First-principles data

amorphous oxide of Ga and Zn in the atomic ratio 2:1, O atom (bonded to 2 Ga and 1 Zn; 3.59 Å from the defect) at interstitial H (charge -1; as a hydroxyl; nearest metals Ga at 2.4 Å, Ga at 2.6 Å, Ga at 2.8 Å, Ga at 2.9 Å and Ga at 3.1 Å); DFT (r2SCAN) (remark: such values missed their lab check; a learned potential made the glass; metals trap two of the electrons); ¹⁷O quadrupole coupling constant (C_Q) 5.75 MHz; η (EFG) 0.17
amorphous oxide of In and Ga in the atomic ratio 3:1, O atom (bonded to 2 In and 1 Ga; 3.23 Å from the defect) at an O vacancy holding one H (charge -1; as H on metal; the missing O was bonded to 2 In and 2 Ga; nearest metals Ga at 1.8 Å, In at 2.3 Å, In at 2.6 Å, Ga at 3.4 Å and Ga at 3.5 Å); DFT (r2SCAN) (remark: such values missed their lab check; a learned potential made the glass; the structure isn't a minimum in HSE06; it may ionize in a larger cell; metals trap two of the electrons, and in HSE06 such forms are almost never as stable as charge +1; includes a lasting rearrangement of the glass); ¹⁷O quadrupole coupling constant (C_Q) 6.39 MHz; η (EFG) 0.50